First-principles data

| compound | space group | system | theory | remark | result |
|---|---|---|---|---|---|
| La₂AsPO₈ | I4̄, no. 82 | -1% uniaxial strain along [100] | DFT (PBEsol) | - | volume per atom 13 Å³/atom |
| LuAuPd₄ | F4̄3m, no. 216 | - | HISS | - | density of states within about 0.2 eV of the Fermi energy 0.433 states/eV per atom |
| VMnPt₄Al₂ | P4mm, no. 99 | +2.25% shear strain between [100] and [001] | DFT (PBEsol) | - | density of states within about 0.4 eV of the Fermi energy 0.684 states/eV per atom; largest on-site spin moment 3.594 μ_B; E_strain 2.029 meV/atom; τ 2.045 GPa |
| PdAuSb₂ | P3̄m1, no. 164 | at 2 GPa | DFT (r2SCAN) | - | a-axis lattice constant 4.258 angstrom; c lattice constant 5.550 angstrom; mass density 10.42 g/cm³; average nearest-neighbour interatomic distance 2.760 angstrom; shortest bond length from Sb to its first coordination sphere 2.755 angstrom; maximum distance from Sb to its first-shell neighbors 2.897 angstrom |
| InGa₃Al₃As₇ | R3m, no. 160 | - | DFT (r2SCAN) | - | enthalpy of formation -0.5 eV atom⁻¹ |
| TcCuF₆ | R3̄, no. 148 | - | SCAN+rVV10 | doubtful: the average over energy may be far from the value at the Fermi level itself, and can even change the other way | density of states within about 0.2 eV of the Fermi energy 1.475 states/eV per atom |
| C₆H₆In₂F₂O₄ | P1̄, no. 2 | - | r²SCAN+D3(BJ) | - | theoretical minimum vertical band gap 3.552 eV |
| Sr₂BiNbO₆ | C2/m, no. 12 | - | DFT (PBEsol) | - | harmonic average of the effective mass of holes over crystal directions 0.457 mₑ |
| Fe2Pt3Pd7 | C2/m | - | PBEsol+SOC | - | magnetization M 0.7 Bohr magnetons per atom |
| TaPdNi2 | P4/mmm | on the lattice of TaFeNi2 | DFT (PBEsol) | - | magnetization M 0.0 Bohr magnetons per atom |
| CsZn4Bi2As | P4/mmm | - | DFT (r2SCAN) | doubtful: the cell is unstable against strain in DFT | elastic constant C44 16.60 GPa; Poisson's ratio (Voigt–Reuss–Hill average) 0.317; polycrystalline longitudinal elastic wave velocity vl 2.605 km/s; speed of sound (shear waves, polycrystal) 1.349 km/s; Debye temperature (elastic) 149.2 K |
| Cd3Sn2Se3TeS | Cm | on the lattice of Cd3Zn2Se3TeS | BEEF-vdW | - | harmonic average of the effective mass of holes over crystal directions 0.654 mₑ |
| PtCo₄Ni₃ | Pmm2, no. 25 | -1% biaxial strain in the (010) plane | DFT (PBEsol) | - | a-axis lattice constant 2.499 angstrom; b 3.548 angstrom; c lattice constant 9.926 angstrom; mass density 11.45 g/cm³; average nearest-neighbour interatomic distance 2.398 angstrom; shortest bond length from Pt to its first coordination sphere 2.499 angstrom |
| UWN₄ | P4/mmm, no. 123 | +0.5% biaxial strain in the (001) plane | DFT (PBEsol) | - | volume per atom 11 Å³/atom |
| Zr₂IrRu₃ | R3̄m, no. 166 | +1.5% biaxial strain in the (0001) plane, other dimensions held | DFT (r2SCAN) | doubtful: the average over energy may be far from the value at the Fermi level itself, and can even change the other way | density of states within about 0.2 eV of the Fermi energy 1.125 states/eV per atom |
| Bi₈Te₃ | R3̄m, no. 166 | -3% uniaxial strain along [0001], other dimensions held | GFN1-xTB (tight binding) | - | E_strain 8.201 meV/atom; axial stress under uniaxial loading (tensile positive) -2.797 GPa |
| NbCo₄B₂ | Cmmm, no. 65 | spins ferromagnetic | DFT (PBEsol) | - | volume per atom 10 Å³/atom |
| Li₄UO₅ | I4/m, no. 87 | +2.25% biaxial strain in the (001) plane | r²SCAN+rVV10+SOC | - | volume per atom 10 Å³/atom |
| Sn₃Si | Imm2, no. 44 | at 1.5 GPa | GFN1-xTB (tight binding) | doubtful: this method may have relaxed the cell to another structure than the given one | volume per atom 28 Å³/atom |
| tetragonal cesium lead bromide | - | -1% uniaxial strain along [001] | DFT (PBEsol) | - | CBM effective mass 0.21 mₑ |
| arsenic | R3̄m, no. 166 | - | r²SCAN+D3(BJ) | - | CBM effective mass 0.40 mₑ |
| Ti3Ni2Cu | P-3m1 | - | DFT (PBEsol) | - | volume per atom 13 Å³/atom |
| Ni2In-type calcium hydride | - | started as P63/mmc | B3PW91 | - | lowest photon energy hν with α ≥ 10 μm⁻¹ 3.944 eV; reflectance (589 nm) 13.13 %; index of refraction at 589 nm 2.136; optical extinction coefficient at a wavelength of 589 nm 0.000; index of refraction at 193 nm 2.628; optical extinction coefficient at a wavelength of 193 nm 1.800 |
| CuGa₂AsS₂ | I4̄m2, no. 119 | - | DFT (PBEsol) | - | VRH shear modulus G 37.93 GPa; VRH-averaged elastic modulus E 98.08 GPa; elastic constant C11 142.0 GPa; elastic constant C12 33.86 GPa; elastic constant C13 62.12 GPa; elastic constant C33 110.6 GPa |
| Hf2TiPd2Ni2P4 | Pm | at 8 GPa | DFT (PBEsol) | - | volume per atom 14 Å³/atom |
| copper thiophosphate | P4̄3m, no. 215 | - | vdW-DF-cx | - | polycrystalline longitudinal elastic wave velocity vl 5.415 km/s; speed of sound (shear waves, polycrystal) 2.609 km/s; Debye temperature (elastic) 336.7 K |
| C₁₁H₁₇NO₃ | P1, no. 1 | - | HSE06+D3(BJ) | doubtful | CBM effective mass 4.14 mₑ |
| CsRb₃Pt₂Sb₄ | Amm2, no. 38 | - | HSEsol | - | theoretical minimum vertical band gap 1.484 eV |
| Mg₂Sb₂O₇ | C2/m, no. 12 | - | DFT (PBEsol) | - | volume per atom 14 Å³/atom |
| CaLiGa3 | I-4m2 | -3% uniaxial strain along [100] | hybrid DFT (HSE06) | - | volume per atom 20 Å³/atom |
| In5GaAs3Sb3 | Pmm2 | -0.75% biaxial strain in the (100) plane | DFT (r2SCAN) | - | volume per atom 30 Å³/atom |
| BaPbTiNbO₆ | I4/mmm, no. 139 | at 1.5 GPa | DFT (r2SCAN) | - | density of states within about 0.4 eV of the Fermi energy 0.235 states/eV per atom |